First-principles data

crystal, space group, system, functional, result
Cs4PbSb4Sn3, "P3m1, no. 156", "biaxially strained by -2.4% in the (10-10) plane, cell otherwise fixed", DFT-r2SCAN, softest optical mode frequency at q = 0 (negative if unstable) 29.70 cm^-1
CuRh5, "P4/mmm, no. 123", under 4 GPa pressure, MACE-MPA-0 (machine-learned potential), softest optical mode frequency at q = 0 (negative if unstable) 91.41 cm^-1
ordered Ge0.1Sn0.9, "R3m, no. 160", -, GFN1-xTB (tight binding), softest optical mode frequency at q = 0 (negative if unstable) 23.29 cm^-1
Ba3SrNb2O9, P-3m1, -, DFT-PBEsol, softest optical mode frequency at q = 0 (negative if unstable) -106.4 cm^-1; mean high-frequency relative permittivity 4.580; directionally averaged long-wavelength refractive index 2.140; signed birefringence (nε − nω) -0.109
Zn2Mg2SeTe3, R3m, -2% uniaxial strain along [11-20], DFT-HSE06, softest optical mode frequency at q = 0 (negative if unstable) 31.31 cm^-1
Cs2I4Se, "I4/mmm, no. 139", biaxially strained by -3% in the (001) plane, DFT-r2SCAN, softest optical mode frequency at q = 0 (negative if unstable) 12.39 cm^-1; mean high-frequency relative permittivity 3.808; directionally averaged long-wavelength refractive index 1.952
ordered ZrS0.5SeTe0.5, "P3m1, no. 156", -, r2SCAN+rVV10, softest optical mode frequency at q = 0 (negative if unstable) 20.52 cm^-1
In2Pt3W, "P4/mmm, no. 123", fixed WNi3In2 cell, DFT-HSE06, softest optical mode frequency at q = 0 (negative if unstable) 85.87 cm^-1
Ga3NPSb, "P3m1, no. 156", shear strain of +2.25% between the [0001] and [11-20] directions, PET-OMat-S (machine-learned potential), softest optical mode frequency at q = 0 (negative if unstable) 43.32 cm^-1
Al4GaPt2Si, "P-6m2, no. 187", -, PET-OMAD-S (machine-learned potential), softest optical mode frequency at q = 0 (negative if unstable) -93.81 cm^-1
MoSiY, "P4/nmm, no. 129", -, DFT-HSE06, softest optical mode frequency at q = 0 (negative if unstable) 134.8 cm^-1
TiZr2Se3S3, P1, -, MACE-MPA-0+D3(BJ) (machine-learned potential), softest optical mode frequency at q = 0 (negative if unstable) 56.84 cm^-1